Calculated properties

| formula | symmetry | theory | result |
|---|---|---|---|
| Au₅Pd₆Sc | Immm | DFT (r2SCAN) | states at the Fermi level 0.27 per eV per atom |
| Nb2Se9 | C2/c | r2SCAN+rVV10 | field gradient Vzz (Nb) -6.61 ×10²¹ V/m²; field gradient's asymmetry (Nb) 0.53; quadrupole coupling size (Nb) 51.2 MHz; highest NQR line (Nb) 8.33 MHz |